Computed values

- Si4Ge3C (#215), Al_Si, with 6.25% aluminum: LDA electronic DOS in a window of about ±0.4 eV centered on the Fermi energy 0.164 states/eV per atom
- tetragonal germanium monoarsenide: PBEsol electronic DOS in a window of about ±0.4 eV centered on the Fermi energy 0.322 states/eV per atom
- Sn3Si4 (#160): vdW-DF2 (remark: doubtful) electronic DOS in a window of about ±0.4 eV centered on the Fermi energy 0.156 states/eV per atom
- ordered W0.75Mo0.25Te0.75Se1.25 (#6): PBE electronic DOS in a window of about ±0.4 eV centered on the Fermi energy 0.278 states/eV per atom
- CdMg2PI2Cl (#123), neutral V_Cl, supercell of 28 atoms: PBE electronic DOS in a window of about ±0.4 eV centered on the Fermi energy 0.073 states/eV per atom
- rock-salt HfN (Fm-3m), neutral Hf vacancy, 32-atom cell: PBE electronic DOS in a window of about ±0.4 eV centered on the Fermi energy 0.280 states/eV per atom
- V3TiO8 (#10), P_O (site 3 of 4), with 12.5% phosphorus: vdW-DF2 electronic DOS in a window of about ±0.4 eV centered on the Fermi energy 0.393 states/eV per atom, degree of spin polarisation around EF 80.83 %, total spin moment ms of the cell 4.038 μ_B, maximum atom-resolved spin moment 1.559 μ_B
- In2CuTe4 (#82), Si_In (site 1 of 2), 1 out of 10: PBE+D3(BJ) (remark: doubtful) electronic DOS in a window of about ±0.4 eV centered on the Fermi energy 0.389 states/eV per atom
- ordered RuGa0.5Al0.5 (#123), neutral V_Ru, supercell of 32 atoms: PBEsol electronic DOS in a window of about ±0.4 eV centered on the Fermi energy 0.733 states/eV per atom
- AlTiO3 (#148), Pb_Ti, 1 out of 8: r2SCAN electronic DOS in a window of about ±0.4 eV centered on the Fermi energy 0.192 states/eV per atom, degree of spin polarisation around EF 97.56 %, total spin moment ms of the cell 6 μ_B, maximum atom-resolved spin moment 0.635 μ_B
- TiNbB4 (P6/mmm), neutral Ti vacancy, 24-atom cell: PBEsol electronic DOS in a window of about ±0.4 eV centered on the Fermi energy 0.169 states/eV per atom
- NiCo2S4 (I41/amd), neutral Co vacancy, 28-atom cell: PBEsol electronic DOS in a window of about ±0.4 eV centered on the Fermi energy 0.644 states/eV per atom
- PtSeTe (#156): SCAN (remark: doubtful) electronic DOS in a window of about ±0.4 eV centered on the Fermi energy 0.280 states/eV per atom
- Ga2PdLi (#225): r2SCAN electronic DOS in a window of about ±0.4 eV centered on the Fermi energy 0.215 states/eV per atom
- TiNbCuAl5 (P4/mmm), Ta substituting for Nb, 1 in 4: LAK electronic DOS in a window of about ±0.4 eV centered on the Fermi energy 0.624 states/eV per atom
- NbSSe (P-3m1), Cl substituting for Se, 1 in 8: optB86b-vdW electronic DOS in a window of about ±0.4 eV centered on the Fermi energy 0.619 states/eV per atom